Simulation summary

With PBEsol, we obtain for Cu4CdSn3Bi4 (P-43m) (remark: doubtful) an enthalpy of mixing ΔH_mix from the F-43m end members CuSnBi and CuCdBi of 12.49 meV/atom.